Simulation summary

## clean surface of amorphous Al2O3, reaction Al* + 3 H(Me2amd)(g) → Al vacancy holding 3 H + Al(Me2amd)3(g) (Me2amd = N,N'-dimethylacetamidinate) at a top Al atom (originally bonded to 3 O), 1.11 nm² supercell
RPBE//r2SCAN+rVV10 results
remark: r2SCAN+rVV10 missed its lab check on which materials etch; one patch of a glass that a learned potential made
overall reaction energy per atom removed: -0.86 eV

## cubic boron arsenide, Vac_{As}–Vac_{B} center, minimum-energy configuration at every charge state
DD-r2SCAN results
remark: not checked against measurements
lowest principal value of the elastic dipole (positive if it expands the crystal) (charge +1, Fermi level at the valence band top): -0.2 eV
middle principal value of the elastic dipole (positive if it expands the crystal) (charge +1, Fermi level at the valence band top): -0.2 eV
highest principal value of the elastic dipole (positive if it expands the crystal) (charge +1, Fermi level at the valence band top): 3.7 eV

## gas-phase electron-impact dissociative ionization NFCl2 + e⁻ → Cl⁺ + NFCl + 2e⁻
PBE0-D3(BJ)//ωB97X-D3(BJ) results
remark: not checked against measurements
thermochemical threshold energy at 0 K: 14.39 eV

## amorphous SiO2 after drying, with exposed, strained Si and a free OH coverage of 1.4 per nm², reaction B2H6 → B2H5* + H* (in which further bonds part too, opening one of the surface's Si-O bonds), at a gas pressure of 10 Pa, in a 1.45 nm² simulation cell
transition-state theory on rev-vdW-DF2//r2SCAN+rVV10 results
remark: this method missed its lab check on sticking probabilities; one patch of a glass that a learned potential made; the slab has a lower form
Arrhenius activation energy of the reaction from the adsorbed state (250 °C): 0.56 eV
log10 of the rate constant of the reaction from the adsorbed state in s⁻¹ (250 °C): 5.8
log10 of the forward rate per site in s⁻¹, ignoring the reverse reaction (250 °C): -1.2

## molybdenum [Im-3m], rhodium impurity atoms dissolved
PBEsol on r2SCAN geometries results
remark: the same calculation in r2SCAN missed its lab check on differences between solutes
equilibrium activation energy of diffusion by vacancies, from its most stable site: 3.67 eV

## Σ31 (651)[-111] symmetric tilt grain boundary in CsCl-type RhAl
PBEsol results
remark: not checked against measurements
work of separation: 3.04 J/m²

## Cl-passivated Si(001)-(2×1), neutral As atom on Si's site, 2.36 nm² supercell
rev-vdW-DF2//r2SCAN+rVV10 results
remark: r2SCAN+rVV10 missed its lab check
segregation energy from the ninth atomic layer to the top atomic layer (negative if favourable): 0.71 eV
segregation energy from the ninth atomic layer to the second atomic layer (negative if favourable): -0.06 eV
segregation energy from the ninth atomic layer to the third atomic layer (between the dimer rows) (negative if favourable): 0.09 eV
segregation energy from the ninth atomic layer to the third atomic layer (under a dimer row) (negative if favourable): -0.04 eV
segregation energy from the ninth atomic layer to the fourth atomic layer (between the dimer rows) (negative if favourable): 0.03 eV
segregation energy from the ninth atomic layer to the fourth atomic layer (under a dimer row) (negative if favourable): -0.03 eV

## free-standing rock-salt (Fm-3m) MgO(100) slab with 9 cation layers, adsorbate-free
r2SCAN+rVV10 results
remark: not checked against measurements
mean bond length in cation layer 1 (counted from the surface, mean of both faces): 2.091 Å
mean bond length in cation layer 2 (counted from the surface, mean of both faces): 2.097 Å
mean bond length in cation layer 3 (counted from the surface, mean of both faces): 2.093 Å
mean bond length in cation layer 4 (counted from the surface, mean of both faces): 2.093 Å
mean bond length in cation layer 5 (counted from the surface, mean of both faces): 2.093 Å

## the gas-phase ion-pair formation e⁻ + ZnH(OEt) → Zn(OEt)⁺ + H⁻ + e⁻
CCSD(T)//ωB97X-D3(BJ) results
remark: not checked against measurements
thermochemical threshold energy at 0 K: 10.84 eV

## amorphous multicomponent oxide with In, Ga and Zn cations in a mole ratio of 4:2:3, Zn atom (neighbours O at 1.87, 1.89 and 2.09 Å; nearest metal Ga at 2.97 Å; 2.06 Å from the defect) at an O vacancy (charge +1; the missing O was bonded to 1 In, 1 Ga and 2 Zn; nearest metals Ga at 1.7 Å, Zn at 2.1 Å, Zn at 2.2 Å, In at 2.4 Å and Zn at 3.5 Å)
HSE06 on r2SCAN geometries results
remark: a learned potential made the glass; this form is never the stable one in HSE06
net s spin on the atom (in its PAW sphere): 0.006 electrons
net p spin on the atom (in its PAW sphere): 0.016 electrons
net d spin on the atom (in its PAW sphere): 0.017 electrons

## P adlayer on the mixed Al/Co-terminated CoAl(110) surface, supercell area of 0.91 nm²
rev-vdW-DF2 results
remark: lies above a mixture of thinner and denser layers in rev-vdW-DF2
work function (14.3 per nm²): 5.07 eV
mean Bader charge per adsorbate (14.3 per nm²): -0.32 e

## Cp adsorbed on Si-terminated NbSi2(10-12)
r2SCAN+rVV10//rev-vdW-DF2 results
remark: the same calculation in rev-vdW-DF2 missed its lab check
formation energy (against CH4(g) and H2(g)): 5.72 eV

## the aqueous equilibrium [Ru(NH2OH)(H2O)5]³⁺ + NH2OH ⇌ [Ru(NH2OH)2(H2O)4]³⁺ + H2O, ligand, in any protonation state: hydroxylamine
ωB97M-V/C-PCM//B3LYP-D4 with no outer waters results
remark: the same calculation in ωB97M-V/SMD missed its lab check
log10 of the binding constant at 25 °C: 11.8

## the fourth transition state in the aqueous cleavage of the Si-N bond of Si(NHSiH3)2F-NHSiH3 (a cluster model of silicon nitride) by water (helped by H3PO4), 3 further explicit waters, etchant at 1 mol/L, associative path; at this point: Si-O forms
B3LYP-D4/C-PCM results
Si-N distance (bond to the leaving group): 1.886 Å
magnitude of the imaginary frequency: 45 cm-1
Si-O distance (forming bond): 3.136 Å
angle between the forming bond and the bond to the leaving group: 72 degrees

## amorphous InGaZnO4, O atom (bonded to 1 Ga and 2 Zn; to 2 Ga and 2 Zn without the defect; 2.27 Å from the defect) at an O vacancy holding one H (charge +1; as H on metal; the missing O was bonded to 1 In, 1 Ga and 2 Zn; nearest metals Zn at 2.1 Å, Ga at 2.1 Å, In at 2.1 Å, Zn at 2.3 Å and Zn at 3.3 Å)
r2SCAN results
remark: not checked against measurements; a learned potential made the glass; without the cell's charged background, about 0.2 eV higher per unit of positive charge; with the core hole its sign may differ
initial-state O 1s binding-energy shift (relative to its element's mean in the defect-free film): -0.06 eV
initial-state O 1s binding-energy shift (relative to the same atom without the defect): 0.20 eV

## perovskite-phase SrTiO3 with Hf occupying 1 of the Ti sites in 4 formula units, (110) epi film, biaxial strain -2%, SG P1, pc axes a ≤ b, single domain, 0 K, const. strain
r2SCAN+rVV10 with PBEsol's Born charges and ε∞ results
remark: this method missed its lab check; for one orientation of the dopants; the cell is polar, so this may be a frozen ferroelectric's response; omits the quantum motion that keeps real SrTiO3 non-polar
lowest principal static permittivity: 67.0
middle principal static permittivity: 95.7
highest principal static permittivity: 253